DFT results

With DFT-HSE06, we obtain for an O vacancy near the interface of SiO2 on the polar faces of Al0.25Ga0.75N (5.8 Å into the amorphous SiO2 from interface 2, the N face, (000-1), of Al0.25Ga0.75N against SiO2, at a site bonded to 2 Si, Fermi level at the VBM of Al0.25Ga0.75N, against O2 molecules) (remark: one site in one model; a nearby site is lower; a lower state of another sort isn't counted; not converged with the cell's size; not checked against measurements) a defect formation energy in charge state +2 of 2.72 eV. With optB88-vdW//rev-vdW-DF2, we obtain for CH$_{3}$CHI(ads) on F-precovered Ru(0001) with an F areal density of 11.8 × 10^14 cm⁻² (slab area 1.02 × 10⁻¹⁴ cm² per cell) (remark: the same calculation in rev-vdW-DF2 missed its lab check on clean surfaces) a formation energy referenced to gas-phase CH$_{4}$, HI and H$_{2}$ of 1.42 eV and an adsorption energy relative to that on the clean surface (positive = destabilized) of -0.58 eV.